Simulation summary

When rhombohedral SrBiFeTiO6 (R3, rhombohedral) is calculated with DFT-r2SCAN, the net magnetization is 0.0 Bohr magnetons per atom.
When monoclinic SmZrF7 (P21, monoclinic) is calculated with DFT-r2SCAN, the B0 is 51 GPa.
When cubic Cd8TeSe7 (F-43m, cubic) is calculated with DFT-HSE06, the calculated band gap with SOC is 1.17 eV, the density is 5.52 g/cm3 and the energy relative to the most stable decomposition products is 9 meV/atom.
When monoclinic TlIn5S7 (P21/m, monoclinic) is calculated with r2SCAN+rVV10, the ΔEf is -0.8 eV atom⁻¹.
When the (010) surface of MgZnS2 (Pna21) is calculated with DFT-r2SCAN, the surface energy σ is 0.6 J/m^2.
When α-beryllium sulfate is calculated with r2SCAN+rVV10, the shear modulus is 38 GPa and the Young's modulus of elasticity is 86 GPa.
When rhombohedral Mg3In2Se6 (R3, rhombohedral) is calculated with AMSET without the carriers' screening of phonons (r2SCAN's bands fitted to HSE06's, with spin-orbit coupling), the AMSET-calculated electron mobility μe at 900 K is 34 cm²/Vs, the n-type PF_max at 900 K calculated with AMSET is 3.6 μW/(cm K²), the AMSET-predicted Seebeck coefficient α at 900 K for 10¹⁹ cm⁻³ electron doping is -246 μV K⁻¹, the zT_max (n-type, 900 K, assumed κ_lat) is 0.27, the AMSET electron mobility along the second-best axis at 900 K is 37 cm²/Vs and the intrinsic electron–polar-phonon scattering rate at 900 K is 207.6 per ps.
We ran DFT-r2SCAN on the monoclinic Ca2NdTaO6 (10-1) surface (P21, monoclinic) and found that its surface energy σ is 1.3 J/m^2.
We ran DFT-r2SCAN on the orthorhombic Ti4CN (101) surface (Imma, orthorhombic) and found that its surface energy σ is 2.3 J/m^2.
We ran DFT-HSE06 on trigonal CaGe4O9 (P321, trigonal) and found that its calculated minimum direct band gap is 5.19 eV, its calculated band gap with SOC is 5.13 eV, its density is 4.57 g/cm3 and its energy relative to the most stable decomposition products is 49 meV/atom. In experiments on CaGe4O9 (hexagonal), the density is 4.61 g/cm³.
When ReAlGe (I4mm) is calculated with TASK, the calculated TASK band gap indirectness (E_dir − Eg) is 0.50 eV.
When rhombohedral magnesium orthotellurate (R-3, rhombohedral) is calculated with DFT-r2SCAN, the calculated bandgap is 4.0 eV.